First-principles data

| compound | system | method | remark | result |
|---|---|---|---|---|
| In-Ga-Zn oxide (amorphous, 1:3:6 metal atomic ratio) | O atom (bonded to 1 Ga and 3 Zn; 2.73 Å from the defect) at an O vacancy holding one H (charge +1; as H on metal; the missing O was bonded to 1 Ga and 2 Zn; nearest metals Zn at 1.8 Å, Ga at 1.8 Å, Ga at 2.8 Å, Zn at 2.9 Å and Zn at 3.4 Å) | r²SCAN | such values missed their lab check; a learned potential made the glass; the sign means little, as η is near 1 | ¹⁷O quadrupolar coupling constant C_Q 2.21 MHz; ηQ 0.90 |
| amorphous In-Ga-O with In:Ga = 1:5 | O atom (bonded to 1 In and 2 Ga at 1.82 to 2.14 Å) (the higher in coupling of 2 such), no defects, quench #4 | r2SCAN with semicore states | such values missed their lab check; a learned potential made the glass | ¹⁷O quadrupolar coupling constant C_Q 6.23 MHz |
| In-Ga-Zn oxide (amorphous, 10:1:1 metal atomic ratio) | O atom (bonded to 3 In and 1 Ga at 1.90 to 2.46 Å), no defects, quench #7 | r2SCAN with semicore states | such values missed their lab check; a learned potential made the glass | ¹⁷O quadrupolar coupling constant C_Q 3.14 MHz |
| amorphous Ga-Zn-O with Ga:Zn = 5:1 | O atom (bonded to 3 Ga; 3.53 Å from the defect) at interstitial H (charge +1; as a hydroxyl; nearest metals Ga at 2.4 Å, Ga at 2.5 Å, Ga at 2.7 Å, Ga at 3.1 Å and Ga at 3.4 Å) | r²SCAN | such values missed their lab check; a learned potential made the glass; includes a lasting rearrangement of the glass | ¹⁷O quadrupolar coupling constant C_Q 6.64 MHz; ηQ 0.21 |
| amorphous In-Ga-Zn oxide (In:Ga:Zn = 1:4:1) | O atom (bonded to 3 Ga; 2.48 Å from the defect) at interstitial H (charge +1; as a hydroxyl; nearest metals Zn at 2.4 Å, Ga at 2.5 Å, Ga at 2.5 Å, In at 2.7 Å and In at 2.8 Å) | HSE06 on r2SCAN geometries | such values missed their lab check; a learned potential made the glass | ¹⁷O quadrupolar coupling constant C_Q 4.82 MHz |
| In-Ga-Zn oxide (amorphous, 2:1:3 metal atomic ratio) | O atom (bonded to 1 In, 1 Ga and 2 Zn at 1.89 to 2.17 Å), no defects, quench #6 | r2SCAN with semicore states | such values missed their lab check; a learned potential made the glass | ¹⁷O quadrupolar coupling constant C_Q 1.71 MHz |
| In-Ga-Zn oxide (amorphous, 2:1:2 metal atomic ratio) | O atom (bonded to 1 In, 1 Ga and 1 Zn; 2.86 Å from the defect) at interstitial H (charge -1; as H on metal; nearest metals Zn at 1.6 Å, In at 1.9 Å, Ga at 3.4 Å, Zn at 3.5 Å and Zn at 3.5 Å) | LAK on r2SCAN geometries | such values missed their lab check; a learned potential made the glass; usually not the lowest form at this charge | ¹⁷O quadrupolar coupling constant C_Q 4.14 MHz |
| In-Ga-Zn oxide (amorphous, 3:2:1 metal atomic ratio) | O atom (bonded to 2 In, 1 Ga and 1 Zn; 3.08 Å from the defect) at an O vacancy (charge +2; the missing O was bonded to 2 In, 1 Ga and 1 Zn; nearest metals In at 2.3 Å, In at 2.3 Å, Ga at 2.3 Å, Zn at 2.4 Å and Ga at 3.6 Å) | LAK on r2SCAN geometries | such values missed their lab check; a learned potential made the glass; includes a lasting rearrangement of the glass | ¹⁷O quadrupolar coupling constant C_Q -2.87 MHz |
| In-Ga-Zn oxide (amorphous, 1:1:4 metal atomic ratio) | O atom (bonded to 2 In and 2 Zn; 1.67 Å from the defect) at interstitial H (charge +1; as a hydroxyl; nearest metals Zn at 2.4 Å, Zn at 2.4 Å, Zn at 2.4 Å, Zn at 2.6 Å and In at 2.7 Å) | LAK on r2SCAN geometries | such values missed their lab check; a learned potential made the glass; includes a lasting rearrangement of the glass | ¹⁷O quadrupolar coupling constant C_Q -1.70 MHz |
| amorphous In-Ga-O with In:Ga = 3:1 | O atom (bonded to 3 In and 1 Ga at 1.98 to 2.22 Å), no defects, quench #8 | r2SCAN with semicore states | such values missed their lab check; a learned potential made the glass | ¹⁷O quadrupolar coupling constant C_Q 2.85 MHz |
| amorphous In-Ga-Zn oxide (In:Ga:Zn = 1:1:2) | O atom (bonded to 3 In and 1 Zn; 2.83 Å from the defect) at an O vacancy (charge +2; the missing O was bonded to 2 In and 2 Zn; nearest metals Zn at 2.3 Å, In at 2.3 Å, In at 2.3 Å, Zn at 2.8 Å and Zn at 3.2 Å) | LAK on r2SCAN geometries | such values missed their lab check; a learned potential made the glass | ¹⁷O quadrupolar coupling constant C_Q 1.87 MHz |
| amorphous In-Zn-O with In:Zn = 1:2 | O atom (bonded to 3 In and 1 Zn; 3.67 Å from the defect) at an O vacancy (charge 0; the missing O was bonded to 2 In and 2 Zn; nearest metals In at 1.7 Å, Zn at 2.1 Å, Zn at 2.4 Å, In at 2.6 Å and Zn at 3.2 Å) | r²SCAN | such values missed their lab check; a learned potential made the glass; it may ionize in a larger cell | ¹⁷O quadrupolar coupling constant C_Q -2.67 MHz; ηQ 0.82 |
| glassy Ga2O3 | O atom (bonded to 3 Ga at 1.84 to 1.92 Å), no defects, quench #5 | r2SCAN with semicore states | such values missed their lab check; a learned potential made the glass | ¹⁷O quadrupolar coupling constant C_Q 6.48 MHz |
| amorphous Ga-Zn-O with Ga:Zn = 2:1 | O atom (bonded to 2 Ga at 1.79 to 1.82 Å), no defects, quench #7 | r2SCAN with semicore states | such values missed their lab check; a learned potential made the glass | ¹⁷O quadrupolar coupling constant C_Q 4.82 MHz |
| amorphous In-Zn-O with In:Zn = 2:1 | O atom (bonded to 1 In and 2 Zn; 3.18 Å from the defect) at interstitial H (charge -1; as a hydroxyl; nearest metals Zn at 2.4 Å, In at 2.6 Å, In at 2.7 Å, Zn at 2.8 Å and In at 2.9 Å) | r²SCAN | such values missed their lab check; a learned potential made the glass; it may ionize in a larger cell; metals trap two of the electrons, and in HSE06 such forms are almost never as stable as charge +1; includes a lasting rearrangement of the glass | ¹⁷O quadrupolar coupling constant C_Q 1.78 MHz; ηQ 0.81 |
| amorphous In-Zn oxide (In:Zn = 5:1) | O atom (bonded to 2 In and 1 Zn; 2.90 Å from the defect) at an O vacancy holding one H (charge +1; as H on metal; the missing O was bonded to 2 In and 2 Zn; nearest metals Zn at 1.9 Å, In at 2.2 Å, In at 2.3 Å, Zn at 2.7 Å and In at 3.8 Å) | LAK on r2SCAN geometries | such values missed their lab check; a learned potential made the glass | ¹⁷O quadrupolar coupling constant C_Q 4.59 MHz |
| amorphous In-Ga-O with In:Ga = 2:1 | O atom (bonded to 2 In and 2 Ga; 3.00 Å from the defect) at an O vacancy holding one H (charge -1; as H on metal; the missing O was bonded to 2 In and 1 Ga; nearest metals Ga at 1.9 Å, In at 2.1 Å, In at 2.3 Å, In at 3.2 Å and Ga at 3.3 Å) | LAK on r2SCAN geometries | such values missed their lab check; a learned potential made the glass; metals trap two of the electrons, and in HSE06 such forms are almost never as stable as charge +1; the sign means little, as η is near 1 | ¹⁷O quadrupolar coupling constant C_Q -4.36 MHz |
| amorphous In-Zn-O with In:Zn = 1:1 | O atom (bonded to 3 In and 1 Zn; 2.87 Å from the defect) at an O vacancy holding one H (charge +1; as H on metal; the missing O was bonded to 3 In and 1 Zn; nearest metals Zn at 1.8 Å, In at 2.2 Å, In at 2.3 Å, In at 2.8 Å and In at 2.9 Å) | r²SCAN | such values missed their lab check; a learned potential made the glass | ¹⁷O quadrupolar coupling constant C_Q 1.08 MHz; ηQ 0.42 |
| In-Ga-Zn oxide (amorphous, 1:2:1 metal atomic ratio) | O atom (bonded to 2 Ga and 1 Zn; 3.07 Å from the defect) at interstitial H (charge -1; as a hydroxyl; nearest metals Zn at 2.5 Å, Ga at 2.5 Å, Ga at 2.6 Å, Zn at 2.9 Å and Ga at 3.1 Å) | HSE06 on r2SCAN geometries | such values missed their lab check; a learned potential made the glass; it may ionize in a larger cell; metals trap two of the electrons, and in HSE06 such forms are almost never as stable as charge +1; includes a lasting rearrangement of the glass | ¹⁷O quadrupolar coupling constant C_Q 6.69 MHz |
| glassy In2O3 | O atom (bonded to 3 In; to 4 In without the defect; 3.60 Å from the defect) at an O vacancy with one H 2.8 Å away (charge -1; as H on metal; the missing O was bonded to 4 In; the metals nearest to the vacant site are In at 1.8 Å, In at 2.1 Å, In at 2.1 Å, In at 2.6 Å and In at 3.7 Å) | LAK on r2SCAN geometries | such values missed their lab check; a learned potential made the glass; it may ionize in a larger cell; metals trap two of the electrons, and in HSE06 such forms are almost never as stable as charge +1 | ¹⁷O quadrupolar coupling constant C_Q 4.80 MHz |
| In-Ga-Zn oxide (amorphous, 4:1:1 metal atomic ratio) | O atom (bonded to 3 In and 1 Zn; 3.57 Å from the defect) at an O vacancy holding one H (charge +1; as H on metal; the missing O was bonded to 2 In and 1 Ga; nearest metals Ga at 1.7 Å, In at 2.4 Å, In at 2.6 Å, In at 3.3 Å and In at 3.6 Å) | HSE06 on r2SCAN geometries | such values missed their lab check; a learned potential made the glass | ¹⁷O quadrupolar coupling constant C_Q -0.76 MHz |
| amorphous In-Ga-O with In:Ga = 1:2 | O atom (bonded to 2 In and 1 Ga; 3.56 Å from the defect) at an O vacancy (charge +2; the missing O was bonded to 2 In and 1 Ga; nearest metals In at 2.1 Å, Ga at 2.2 Å, In at 2.5 Å, In at 2.9 Å and In at 3.1 Å) | HSE06 on r2SCAN geometries | such values missed their lab check; a learned potential made the glass; includes a lasting rearrangement of the glass | ¹⁷O quadrupolar coupling constant C_Q 5.70 MHz |
| amorphous In-Ga-Zn oxide (In:Ga:Zn = 2:3:1) | O atom (bonded to 2 In and 1 Ga; 2.93 Å from the defect) at an O vacancy with one H 3.0 Å away (charge -1; as H on metal; the missing O was bonded to 2 Ga and 1 Zn; the metals nearest to the vacant site are Zn at 1.8 Å, In at 2.0 Å, In at 2.5 Å, Ga at 3.3 Å and Ga at 3.5 Å) | LAK on r2SCAN geometries | such values missed their lab check; a learned potential made the glass; metals trap two of the electrons, and in HSE06 such forms are almost never as stable as charge +1; includes a lasting rearrangement of the glass | ¹⁷O quadrupolar coupling constant C_Q 4.12 MHz |
| In-Ga-Zn oxide (amorphous, 5:1:6 metal atomic ratio) | O atom (bonded to 2 In and 2 Zn; to 2 In and 3 Zn without the defect; 2.81 Å from the defect) at an O vacancy holding two H (charge 0; as two H on metals; the missing O was bonded to 1 In and 2 Zn; nearest metals Zn at 1.9 Å, In at 2.1 Å, Zn at 2.1 Å, Zn at 2.8 Å and Zn at 3.0 Å) | r²SCAN | such values missed their lab check; a learned potential made the glass; includes a lasting rearrangement of the glass | ¹⁷O quadrupolar coupling constant C_Q 2.46 MHz; ηQ 0.48 |